Relaxed structures from a DFT study of O on As's site at the Ga core of the perfect 60° dislocation in GaAs (F-43m)

They can include metastable forms and reference structures, such as a clean host or a free molecule. Learned potentials proposed many of the starting structures, and made any amorphous part.

The defect in the perfect supercell (As287Ga288O, charge +1), relaxed in r2SCAN:
576
Lattice="20.8284 -19.6372 0 20.8284 19.6372 0 0 0 16.0337" pbc="T T T"
As 20.823 -17.188 0.002
Ga 23.141 -16.366 0
As 16.202 -13.919 -0.001
As 23.144 -13.911 0
Ga 18.515 -13.097 0
Ga 25.46 -13.091 0
As 11.574 -10.641 0
As 18.517 -10.641 0
As 25.464 -10.635 -0.002
Ga 13.888 -9.821 0.001
Ga 20.831 -9.82 0
Ga 27.779 -9.817 -0.001
As 13.888 -7.366 0.001
As 20.832 -7.365 -0.002
Ga 9.259 -6.547 0.002
Ga 16.202 -6.546 0
As 9.256 -4.092 0.002
As 16.201 -4.091 0
As 36.999 -4.116 0.031
Ga 4.624 -3.273 0.003
Ga 11.571 -3.273 0.001
As 4.626 -0.818 0.003
As 11.57 -0.817 0.001
As 18.512 -0.816 -0.001
As 39.329 -0.827 0.005
Ga 6.942 0.001 0.001
Ga 13.884 0.002 0
As 34.716 2.447 -0.001
As 6.943 2.458 0.001
As 13.884 2.459 0.001
As 20.826 2.456 -0.001
Ga 9.257 3.278 0
Ga 16.196 3.279 0.001
Ga 37.03 3.264 0
As 9.259 5.736 0.001
As 16.197 5.737 0.003
As 23.142 5.728 0.001
Ga 18.514 6.547 0.004
Ga 25.456 6.546 -0.001
Ga 32.402 6.542 -0.001
Ga 11.571 6.555 0
As 11.575 9.018 0.005
As 18.516 9.001 0.009
As 25.458 9 0.003
Ga 20.831 9.818 0.007
Ga 27.773 9.816 0.001
As 13.9 12.311 0.03
As 20.829 12.272 0.01
As 27.773 12.271 0.003
Ga 16.224 13.075 0.041
Ga 23.144 13.091 0.006
As 23.135 15.545 0.005
Ga 20.821 19.634 0.001
Ga 29.004 -3.275 1.947
Ga 31.27 -0.07 1.948
Ga 19.673 -16.365 2.007
As 19.674 -13.911 2.005
As 26.614 -13.91 2.005
Ga 15.045 -13.097 2.003
Ga 21.989 -13.091 2.005
As 15.045 -10.642 2.004
As 21.991 -10.636 2.003
As 28.931 -10.636 2.006
Ga 10.416 -9.821 2.004
Ga 17.36 -9.821 2.004
Ga 24.306 -9.817 2.002
As 10.416 -7.366 2.006
As 17.36 -7.365 2.003
As 24.308 -7.362 2
As 31.251 -7.361 2.001
Ga 33.574 -6.563 2.047
Ga 12.73 -6.547 2.005
Ga 19.673 -6.545 2.002
Ga 26.622 -6.543 2
As 5.782 -4.092 2.008
As 12.728 -4.091 2.006
As 19.675 -4.09 2.002
As 26.669 -4.09 1.969
As 33.594 -4.117 1.987
Ga 8.098 -3.274 2.006
Ga 15.042 -3.272 2.004
Ga 21.989 -3.272 1.997
Ga 35.894 -3.283 2.047
As 1.15 -0.821 2.006
As 8.098 -0.818 2.006
As 15.041 -0.816 2.004
As 21.985 -0.817 1.999
As 28.942 -0.828 1.976
As 35.872 -0.827 2.002
Ga 3.467 -0.002 2.006
Ga 10.412 0.001 2.005
Ga 17.354 0.004 2.003
Ga 24.296 0.003 1.995
Ga 38.183 -0.002 2.012
As 31.261 2.403 1.97
As 3.469 2.453 2.005
As 10.413 2.458 2.005
As 17.353 2.46 2.005
As 24.298 2.456 1.999
As 38.187 2.451 2.006
Ga 5.784 3.272 2.005
Ga 12.726 3.278 2.004
Ga 19.668 3.275 2.004
Ga 26.611 3.274 1.996
Ga 33.558 3.264 2
As 12.726 5.736 2.005
As 19.669 5.729 2.008
As 26.614 5.727 2.002
As 33.559 5.719 2.001
Ga 8.1 6.546 2.006
Ga 21.984 6.546 2.006
Ga 28.93 6.541 2
Ga 15.038 6.558 2.005
As 15.039 9.019 2.007
As 21.986 9.001 2.011
As 28.931 8.996 2.004
Ga 10.414 9.822 2.011
Ga 17.362 9.81 2.018
Ga 24.3 9.819 2.007
As 17.373 12.262 2.036
As 24.3 12.273 2.01
Ga 19.681 13.089 2.019
Ga 26.615 13.09 2.007
As 19.653 15.543 2.008
Ga 21.974 16.363 2.007
As 20.83 -17.183 4.011
Ga 23.144 -16.365 4.01
As 16.204 -13.91 4.008
As 23.144 -13.91 4.009
Ga 18.518 -13.091 4.008
Ga 25.458 -13.093 4.009
As 11.574 -10.641 4.007
As 18.519 -10.636 4.008
As 25.459 -10.638 4.008
Ga 13.889 -9.821 4.008
Ga 20.833 -9.818 4.007
Ga 27.771 -9.821 4.008
As 13.888 -7.366 4.009
As 20.834 -7.362 4.006
As 27.775 -7.366 4.005
Ga 30.088 -6.553 4.001
Ga 9.258 -6.548 4.011
Ga 16.203 -6.546 4.008
Ga 23.148 -6.545 4.002
As 9.253 -4.092 4.012
As 16.201 -4.09 4.008
As 23.164 -4.09 3.992
As 30.095 -4.098 3.984
As 37.043 -4.098 4.044
Ga 4.622 -3.275 4.012
Ga 11.569 -3.273 4.01
Ga 18.515 -3.27 4.006
Ga 25.484 -3.273 3.976
Ga 32.397 -3.271 3.97
As 4.624 -0.82 4.011
As 11.568 -0.817 4.01
As 18.511 -0.813 4.008
As 25.464 -0.82 3.991
As 32.41 -0.825 3.984
As 39.344 -0.819 4.014
Ga 0.001 0.001 4.013
Ga 6.94 -0.002 4.01
Ga 13.883 0.002 4.008
Ga 20.825 0.002 4.003
Ga 27.776 -0.003 3.985
Ga 34.723 0 4.002
As 27.776 2.449 3.992
As 6.94 2.453 4.01
As 13.882 2.459 4.009
As 20.825 2.457 4.008
As 34.718 2.452 4.005
Ga 30.096 3.247 3.977
Ga 9.255 3.271 4.01
Ga 16.195 3.28 4.009
Ga 23.139 3.275 4.004
Ga 37.032 3.274 4.009
As 9.256 5.726 4.01
As 16.195 5.737 4.012
As 23.141 5.729 4.01
As 30.093 5.707 3.994
Ga 11.569 6.544 4.012
Ga 18.513 6.544 4.015
Ga 25.455 6.547 4.006
Ga 32.402 6.541 4.004
As 11.572 9 4.013
As 18.515 8.997 4.022
As 25.457 9.001 4.012
Ga 13.887 9.81 4.024
Ga 20.829 9.818 4.016
Ga 27.773 9.816 4.009
As 13.896 12.262 4.043
As 20.832 12.273 4.023
As 27.771 12.271 4.012
Ga 16.208 13.085 4.032
Ga 23.146 13.091 4.017
As 23.133 15.546 4.013
Ga 18.523 16.365 4.025
Ga 19.675 -16.363 6.014
As 19.674 -13.909 6.013
As 26.613 -13.911 6.014
Ga 15.047 -13.091 6.012
Ga 21.988 -13.091 6.013
As 15.047 -10.637 6.013
As 21.988 -10.637 6.012
As 28.928 -10.639 6.013
Ga 10.418 -9.822 6.012
Ga 17.362 -9.818 6.013
Ga 24.301 -9.82 6.011
As 10.416 -7.367 6.014
As 17.362 -7.363 6.012
As 24.302 -7.365 6.008
As 31.243 -7.367 6.01
Ga 33.553 -6.551 6.032
Ga 12.731 -6.547 6.013
Ga 19.676 -6.544 6.01
Ga 26.614 -6.548 6.005
As 5.774 -4.093 6.02
As 12.729 -4.091 6.014
As 19.68 -4.089 6.006
As 26.615 -4.093 5.995
As 33.564 -4.096 5.978
Ga 8.092 -3.275 6.017
Ga 15.043 -3.271 6.013
Ga 21.997 -3.272 5.997
Ga 28.921 -3.268 5.978
Ga 35.875 -3.268 6.032
As 1.156 -0.819 6.018
As 8.095 -0.82 6.015
As 15.04 -0.815 6.013
As 21.987 -0.818 6.004
As 28.928 -0.817 5.992
As 35.875 -0.817 6.01
Ga 3.47 -0.001 6.016
Ga 10.41 -0.001 6.015
Ga 17.353 0.008 6.013
Ga 24.3 0 5.996
Ga 31.236 0.005 5.978
Ga 38.19 0.003 6.016
As 3.471 2.453 6.015
As 10.411 2.454 6.015
As 17.351 2.466 6.017
As 24.301 2.454 6.004
As 31.246 2.454 5.995
As 38.188 2.455 6.013
Ga 5.785 3.271 6.015
Ga 12.725 3.273 6.015
Ga 19.668 3.274 6.014
Ga 26.614 3.272 5.997
Ga 33.56 3.275 6.005
As 12.726 5.729 6.016
As 19.668 5.729 6.02
As 26.616 5.725 6.006
As 33.561 5.727 6.01
Ga 8.098 6.543 6.014
Ga 15.041 6.546 6.023
Ga 21.983 6.547 6.016
Ga 28.933 6.535 6
As 15.043 9 6.03
As 21.984 9.002 6.022
As 28.933 8.991 6.009
Ga 10.412 9.813 6.015
Ga 17.358 9.815 6.027
Ga 24.299 9.819 6.017
As 17.361 12.27 6.034
As 24.299 12.274 6.022
Ga 19.675 13.091 6.027
Ga 26.614 13.089 6.018
As 19.672 15.544 6.031
Ga 21.985 16.364 6.024
Ga 32.377 -3.257 7.949
As 20.828 -17.183 8.019
Ga 23.143 -16.365 8.019
As 16.203 -13.909 8.017
As 23.143 -13.911 8.018
Ga 18.518 -13.091 8.018
Ga 25.457 -13.094 8.018
As 11.575 -10.64 8.017
As 18.518 -10.637 8.018
As 25.457 -10.638 8.017
Ga 13.89 -9.82 8.018
Ga 20.832 -9.818 8.017
Ga 27.77 -9.823 8.015
As 13.889 -7.365 8.018
As 20.833 -7.363 8.016
As 27.769 -7.367 8.011
Ga 30.078 -6.55 8.004
Ga 9.259 -6.548 8.019
Ga 16.203 -6.545 8.017
Ga 23.147 -6.547 8.014
As 9.255 -4.093 8.019
As 16.204 -4.09 8.015
As 23.144 -4.092 8.009
As 30.077 -4.093 7.985
As 37.024 -4.093 8.04
Ga 4.616 -3.275 8.028
Ga 11.57 -3.273 8.018
Ga 18.52 -3.27 8.012
Ga 25.452 -3.269 7.995
As 4.623 -0.82 8.023
As 11.569 -0.817 8.019
As 18.514 -0.815 8.014
As 25.453 -0.817 8.004
As 32.399 -0.809 7.985
As 39.342 -0.819 8.02
Ga 0.001 0.001 8.021
Ga 6.939 -0.002 8.021
Ga 13.883 0.003 8.018
Ga 20.828 0 8.011
Ga 27.76 0.008 7.989
Ga 34.716 0.009 8.004
As 6.94 2.453 8.02
As 13.882 2.46 8.021
As 20.828 2.455 8.015
As 27.769 2.458 8.004
As 34.717 2.458 8.012
Ga 9.254 3.271 8.019
Ga 16.194 3.285 8.026
Ga 23.142 3.273 8.01
Ga 30.081 3.276 7.996
Ga 37.034 3.276 8.016
As 9.255 5.727 8.019
As 16.191 5.746 8.036
As 23.144 5.727 8.016
As 30.089 5.727 8.01
Ga 11.569 6.545 8.02
Ga 18.511 6.548 8.025
Ga 25.458 6.544 8.013
Ga 32.404 6.543 8.015
As 11.571 9.001 8.02
As 18.511 9.002 8.032
As 25.459 8.998 8.018
Ga 13.883 9.821 8.033
Ga 20.826 9.82 8.028
Ga 27.775 9.812 8.015
As 13.885 12.278 8.04
As 20.826 12.275 8.033
As 27.773 12.268 8.019
Ga 16.202 13.09 8.035
Ga 23.141 13.092 8.027
As 23.124 15.546 8.038
Ga 18.512 16.365 8.033
Ga 19.673 -16.364 10.023
As 19.673 -13.911 10.023
As 26.613 -13.911 10.023
Ga 15.047 -13.095 10.023
Ga 21.988 -13.092 10.023
As 15.046 -10.64 10.023
As 21.989 -10.637 10.023
As 28.927 -10.636 10.022
Ga 10.417 -9.821 10.021
Ga 17.36 -9.82 10.022
Ga 24.304 -9.82 10.022
As 10.417 -7.366 10.023
As 17.36 -7.365 10.021
As 24.306 -7.364 10.021
As 31.237 -7.366 10.011
Ga 26.62 -6.55 10.018
Ga 33.546 -6.564 10.043
Ga 12.731 -6.546 10.022
Ga 19.674 -6.546 10.02
As 5.783 -4.094 10.026
As 12.73 -4.091 10.022
As 19.675 -4.09 10.019
As 26.602 -4.094 10.007
As 33.574 -4.103 9.958
Ga 8.098 -3.273 10.024
Ga 15.045 -3.272 10.02
Ga 21.989 -3.272 10.016
Ga 28.897 -3.256 9.963
Ga 35.885 -3.256 10.043
As 1.146 -0.821 10.03
As 8.098 -0.818 10.024
As 15.042 -0.816 10.021
As 21.984 -0.818 10.016
As 28.914 -0.808 9.999
As 35.872 -0.812 10.011
Ga 3.465 -0.003 10.027
Ga 10.413 0.002 10.024
Ga 17.356 0.003 10.02
Ga 24.295 0.002 10.011
Ga 31.216 0.023 9.964
Ga 38.19 0.004 10.021
As 3.467 2.452 10.025
As 10.413 2.46 10.024
As 17.355 2.459 10.023
As 24.299 2.455 10.016
As 31.242 2.467 10.008
As 38.185 2.455 10.022
Ga 5.783 3.271 10.024
Ga 12.727 3.28 10.025
Ga 19.671 3.274 10.021
Ga 26.611 3.275 10.011
Ga 33.564 3.268 10.018
As 12.726 5.74 10.028
As 19.671 5.729 10.026
As 26.615 5.727 10.018
As 33.56 5.722 10.022
Ga 8.099 6.545 10.022
Ga 21.986 6.545 10.022
Ga 28.93 6.541 10.018
Ga 15.032 6.578 10.043
As 21.987 8.999 10.027
As 28.932 8.996 10.021
Ga 10.411 9.814 10.02
Ga 17.353 9.821 10.037
Ga 24.302 9.817 10.024
As 17.355 12.274 10.038
As 24.3 12.272 10.028
Ga 19.668 13.094 10.038
Ga 26.616 13.088 10.024
Ga 21.953 16.362 10.045
As 15.025 9.048 10.062
As 19.621 15.547 10.063
Ga 32.183 -3.12 11.642
As 20.821 -17.19 12.029
Ga 23.139 -16.368 12.03
As 16.201 -13.919 12.028
As 23.143 -13.912 12.028
Ga 18.515 -13.097 12.028
Ga 25.459 -13.091 12.028
As 11.574 -10.64 12.026
As 18.516 -10.642 12.027
As 25.463 -10.635 12.027
Ga 13.888 -9.821 12.026
Ga 20.83 -9.821 12.026
Ga 27.778 -9.817 12.029
As 13.888 -7.366 12.026
As 20.831 -7.365 12.025
As 27.782 -7.36 12.028
Ga 30.103 -6.566 12.023
Ga 9.259 -6.547 12.027
Ga 16.202 -6.546 12.025
Ga 23.145 -6.547 12.024
As 9.257 -4.092 12.028
As 16.202 -4.091 12.025
As 23.149 -4.092 12.022
As 30.032 -4.104 12.006
Ga 4.624 -3.274 12.03
Ga 11.572 -3.273 12.026
Ga 18.516 -3.271 12.024
Ga 25.46 -3.269 12.021
As 4.627 -0.819 12.029
As 11.571 -0.817 12.027
As 18.513 -0.816 12.024
As 25.453 -0.817 12.017
As 32.394 -0.764 12.007
As 39.321 -0.828 12.033
Ga 6.942 0.002 12.028
Ga 13.885 0.002 12.026
Ga 20.826 0.001 12.021
Ga 27.759 0.008 12.011
Ga 34.739 -0.01 12.024
As 34.714 2.442 12.028
As 6.944 2.458 12.028
As 13.884 2.459 12.027
As 20.827 2.455 12.024
As 27.768 2.457 12.017
Ga 9.258 3.28 12.028
Ga 16.197 3.279 12.027
Ga 23.14 3.274 12.021
Ga 30.083 3.267 12.022
Ga 37.029 3.264 12.029
As 9.261 5.739 12.028
As 16.198 5.738 12.032
As 23.143 5.728 12.026
As 30.089 5.721 12.023
Ga 18.515 6.548 12.031
Ga 25.457 6.546 12.024
Ga 32.402 6.543 12.025
Ga 11.573 6.559 12.033
As 11.573 9.025 12.032
As 18.515 9.002 12.036
As 25.459 8.999 12.028
Ga 20.831 9.818 12.032
Ga 27.774 9.815 12.026
As 20.828 12.272 12.037
As 27.773 12.27 12.028
Ga 16.197 13.094 12.034
Ga 23.143 13.09 12.033
As 23.135 15.544 12.034
Ga 20.818 19.63 12.034
As 36.904 -4.101 12.11
Ga 13.862 9.893 12.077
As 13.853 12.394 12.109
Ga 18.438 16.361 12.078
Ga 19.65 -16.394 14.032
As 19.662 -13.932 14.031
As 26.63 -13.892 14.031
Ga 15.045 -13.095 14.031
Ga 21.979 -13.103 14.031
As 15.045 -10.641 14.03
As 21.985 -10.645 14.03
As 28.967 -10.59 14.031
Ga 10.417 -9.821 14.03
Ga 17.359 -9.82 14.03
Ga 24.3 -9.823 14.03
Ga 31.293 -9.746 14.035
As 10.416 -7.366 14.031
As 17.36 -7.365 14.03
As 24.303 -7.366 14.027
As 31.326 -7.245 14.04
Ga 12.73 -6.547 14.031
Ga 19.673 -6.546 14.029
Ga 26.617 -6.549 14.03
As 5.783 -4.093 14.033
As 12.729 -4.092 14.031
As 19.675 -4.09 14.028
As 26.627 -4.093 14.024
Ga 8.098 -3.273 14.032
Ga 15.043 -3.272 14.029
Ga 21.989 -3.272 14.026
Ga 28.933 -3.257 14.041
As 35.787 -0.937 14.04
As 1.154 -0.819 14.034
As 8.099 -0.818 14.031
As 15.042 -0.817 14.03
As 21.984 -0.818 14.025
As 28.919 -0.813 14.016
Ga 38.134 -0.072 14.036
Ga 3.472 0.003 14.032
Ga 10.413 0.001 14.031
Ga 17.355 0.004 14.028
Ga 24.295 0.003 14.023
Ga 31.229 -0.011 14.042
As 31.248 2.441 14.024
As 38.156 2.402 14.032
As 3.476 2.46 14.032
As 10.414 2.458 14.031
As 17.354 2.46 14.03
As 24.298 2.456 14.025
Ga 5.793 3.284 14.031
Ga 12.727 3.277 14.031
Ga 19.669 3.274 14.029
Ga 26.61 3.275 14.024
Ga 33.56 3.268 14.031
As 12.728 5.735 14.033
As 19.671 5.729 14.033
As 26.614 5.727 14.028
As 33.559 5.721 14.028
Ga 21.985 6.546 14.031
Ga 28.93 6.541 14.028
Ga 8.119 6.577 14.031
Ga 15.039 6.557 14.033
As 15.043 9.019 14.039
As 21.987 9 14.035
As 28.931 8.996 14.03
Ga 17.362 9.824 14.04
Ga 24.301 9.818 14.033
As 17.353 12.277 14.044
As 24.301 12.272 14.035
Ga 19.669 13.086 14.041
Ga 26.616 13.09 14.033
As 19.656 15.54 14.04
Ga 21.977 16.365 14.035
Ga 33.625 -6.242 14.152
Ga 35.608 -3.438 14.152
O 33.789 -4.255 14.433
Ga 32.632 -3.437 15.861
As 27.778 -7.363 16.032
Ga 23.146 -6.546 16.031
Ga 30.086 -6.545 16.028
As 23.151 -4.091 16.028
As 30.214 -4.102 15.957
Ga 18.515 -3.271 16.032
Ga 25.465 -3.272 16.026
As 32.453 -0.936 15.958
As 25.455 -0.819 16.025
Ga 20.826 0.002 16.03
Ga 27.764 0.005 16.025
Ga 34.713 -0.001 16.029
As 27.771 2.455 16.026
Ga 23.139 3.275 16.03
Ga 30.088 3.264 16.027
As 30.089 5.719 16.03
Ga 13.88 9.839 16.03
Ga 18.494 16.363 16.031
